DFT results

Within r2SCAN meta-GGA, a neutral Zn vacancy (V_Zn) (site 4 of 4) in Cd3S7Zn4 (No. 8) (28-atom cell) is found to have an avg. 1NN radial relaxation around the defect (+ outward, − inward) of -0.037 Å and a greatest distance moved by any host atom of 0.104 Å.
A neutral Ag vacancy in Y4Ag (I4/m) (25-atom cell) was studied in r2SCAN meta-GGA, where its avg. 1NN radial relaxation around the defect (+ outward, − inward) equals -0.045 Å and its greatest distance moved by any host atom equals 0.046 Å.
Within r2SCAN meta-GGA, a neutral In vacancy (V_In) in Ag5InSn (No. 123) (28-atom cell) is found to have an avg. 1NN radial relaxation around the defect (+ outward, − inward) of -0.054 Å and a greatest distance moved by any host atom of 0.101 Å.
A neutral Ga-on-Al antisite (Ga_Al) (site 4 of 5) in Al5As4GaP2 (No. 156) (48-atom cell) was studied in r2SCAN meta-GGA, where its avg. 1NN radial relaxation around the defect (+ outward, − inward) equals 0.002 Å and its greatest distance moved by any host atom equals 0.006 Å.
Within r2SCAN+rVV10, a neutral Pb vacancy (V_Pb) (next to 5 S) in Pb6S4SeTe (No. 8) (36-atom cell) is found to have an avg. 1NN radial relaxation around the defect (+ outward, − inward) of 0.176 Å and a greatest distance moved by any host atom of 0.330 Å.
Within r2SCAN meta-GGA, a neutral Ti vacancy (site 2 of 2) in HfTi4C5 (C2/m) (30-atom cell) is found to have an avg. 1NN radial relaxation around the defect (+ outward, − inward) of 0.094 Å and a greatest distance moved by any host atom of 0.138 Å.
Within r2SCAN meta-GGA, a neutral Nb-on-Ta antisite (Nb_Ta) (site 2 of 4) in C8MoNb2Ta5 (No. 12) (32-atom cell) is found to have an avg. 1NN radial relaxation around the defect (+ outward, − inward) of 0.014 Å and a greatest distance moved by any host atom of 0.094 Å.
Within r2SCAN meta-GGA, a neutral Pd-on-Au antisite (Pd_Au) (8-fold site) in Au4PdSr (No. 187) (36-atom cell) is found to have an avg. 1NN radial relaxation around the defect (+ outward, − inward) of -0.031 Å and a greatest distance moved by any host atom of 0.054 Å.
Within r2SCAN meta-GGA, a neutral B vacancy in wurtzite BP (P63mc) (36-atom cell) is found to have an avg. 1NN radial relaxation around the defect (+ outward, − inward) of 0.030 Å and a greatest distance moved by any host atom of 0.040 Å.
Within r2SCAN meta-GGA, a neutral Sr vacancy (V_Sr) (site 2 of 2) in Al2O9Sr3Ti (No. 164) (45-atom cell) is found to have an avg. 1NN radial relaxation around the defect (+ outward, − inward) of 0.055 Å and a greatest distance moved by any host atom of 0.098 Å.
Within DFT (PBEsol), a neutral Te vacancy (site 1 of 3) in Hg4ZnSe2Te3 (Imm2) (30-atom cell) is found to have an avg. 1NN radial relaxation around the defect (+ outward, − inward) of -0.186 Å and a greatest distance moved by any host atom of 0.909 Å.
A neutral Mg-on-Cu antisite (Mg_Cu) in Cu2InMg (No. 194) (32-atom cell) was studied in r2SCAN meta-GGA, where its avg. 1NN radial relaxation around the defect (+ outward, − inward) equals 0.089 Å and its greatest distance moved by any host atom equals 0.231 Å.
A neutral Bi-on-Sr antisite (site 2 of 4) in Sr10Bi4O3 (I4/mmm) (34-atom cell) was studied in r2SCAN meta-GGA, where its avg. 1NN radial relaxation around the defect (+ outward, − inward) equals 0.777 Å and its greatest distance moved by any host atom equals 0.955 Å.
A neutral Zn vacancy (V_Zn) (site 2 of 4) in SeZn (No. 160) (32-atom cell) was studied in r2SCAN meta-GGA, where its avg. 1NN radial relaxation around the defect (+ outward, − inward) equals -0.075 Å and its greatest distance moved by any host atom equals 0.144 Å.
Within r2SCAN meta-GGA, a neutral Ag-on-Pd antisite (Ag_Pd) (site 1 of 4) in Ag2Pd9Sc (No. 123) (24-atom cell) is found to have an avg. 1NN radial relaxation around the defect (+ outward, − inward) of 0.000 Å and a greatest distance moved by any host atom of 0.005 Å.
Within r2SCAN meta-GGA, a neutral Na vacancy (V_Na) in As2Be2LiNa (No. 164) (54-atom cell) is found to have an avg. 1NN radial relaxation around the defect (+ outward, − inward) of 0.005 Å and a greatest distance moved by any host atom of 0.071 Å.
A neutral Si vacancy (V_Si) (site 2 of 3) in La3Si4Sr3 (No. 5) (30-atom cell) was studied in r2SCAN meta-GGA, where its avg. 1NN radial relaxation around the defect (+ outward, − inward) equals -0.443 Å and its greatest distance moved by any host atom equals 0.443 Å.
A neutral In vacancy (V_In) (11-fold site) in AgIn5La (No. 123) (28-atom cell) was studied in r2SCAN meta-GGA, where its avg. 1NN radial relaxation around the defect (+ outward, − inward) equals -0.061 Å and its greatest distance moved by any host atom equals 0.170 Å.
Within r2SCAN meta-GGA, a neutral Zr vacancy (V_Zr) in NZr2 (No. 164) (27-atom cell) is found to have an avg. 1NN radial relaxation around the defect (+ outward, − inward) of 0.154 Å and a greatest distance moved by any host atom of 0.154 Å.
A neutral Cd vacancy (V_Cd) in AsCdNTh (No. 166) (32-atom cell) was studied in r2SCAN meta-GGA, where its avg. 1NN radial relaxation around the defect (+ outward, − inward) equals -0.170 Å and its greatest distance moved by any host atom equals 0.267 Å.
A neutral Cu-on-Rh antisite (Cu_Rh) in AlCuPdRh (No. 216) (32-atom cell) was studied in r2SCAN meta-GGA, where its avg. 1NN radial relaxation around the defect (+ outward, − inward) equals 0.001 Å and its greatest distance moved by any host atom equals 0.050 Å.
A neutral Zr-on-Bi antisite (Zr_Bi) in AsBiSc2Zr2 (No. 107) (30-atom cell) was studied in r2SCAN meta-GGA, where its avg. 1NN radial relaxation around the defect (+ outward, − inward) equals -0.045 Å and its greatest distance moved by any host atom equals 0.102 Å.
A neutral Te vacancy (V_Te) (site 1 of 4) in Te8TiZr3 (No. 12) (24-atom cell) was studied in r2SCAN+D3(BJ), where its avg. 1NN radial relaxation around the defect (+ outward, − inward) equals 0.345 Å and its greatest distance moved by any host atom equals 0.412 Å.
Within r2SCAN meta-GGA, a neutral Zr-on-Pt antisite (next to 6 Al and 3 Zr) in ZrPtAl (P-62c) (36-atom cell) is found to have an avg. 1NN radial relaxation around the defect (+ outward, − inward) of 0.162 Å and a greatest distance moved by any host atom of 0.185 Å.